DFT results

aqueous H2O2 oxidation of the Si–H bond in the SiGeSn model cluster Si(SiH3)(SnH3)(OH)–H (etchant conc. 1 M, single-step oxidation, 3 added explicit H₂O) was studied in r²SCAN-D4/SMD//B3LYP-D4 (remark: this method missed its lab check; another saddle is lower in this method; a lower path may exist), where its Gibbs energy barrier at 25 °C (largest rise from the reactants or any minimum reached first) equals 96.0 kJ/mol and its log10 of the Eyring rate per bond in s⁻¹ (25 °C, 1 mol/L of etchant) equals -4.0.